DFT results

free-standing HfO₂ slab (parent phase: monoclinic P21/c, orientation: (111), cation layers: 5), top and bottom surfaces each with 1 × (3 O exchanged for 2 N) per 49 Å² cell; r²SCAN+rVV10 (remark: not checked against measurements); average bond length d_avg in cation layer 1 from the surface (mean of both sides of the slab): 2.105 Å; average bond length d_avg in cation layer 2 from the surface (mean of both sides of the slab): 2.125 Å; average bond length d_avg in cation layer 3 from the surface (mean of both sides of the slab): 2.122 Å
a-SiO₂ slab with 4.1 surface OH per nm², reaction O-H* + SiMe2(C2H4CF3)(NMe2) → O-SiMe2(C2H4CF3)* + HNMe2 (SiMe2(C2H4CF3)(NMe2) = (dimethylamino)dimethyl(3,3,3-trifluoropropyl)silane), lateral cell area 1.45 nm², under 10 Pa of gas; transition-state theory on HSE06-D3(BJ)//r²SCAN+rVV10 (remark: r2SCAN+rVV10 missed its lab check on sticking probabilities; one patch of a glass that a learned potential made; the saddle may be that of another motion; the slab has a lower form); log₁₀ of the net reaction rate per surface site (s⁻¹) at 150 °C, side reactions ignored: 0.6; log₁₀ of the net reaction rate per surface site (s⁻¹) at 250 °C, side reactions ignored: -0.2; log₁₀ of the net reaction rate per surface site (s⁻¹) at 350 °C, side reactions ignored: -0.8; log₁₀ of the net reaction rate per surface site (s⁻¹) at 450 °C, side reactions ignored: -1.2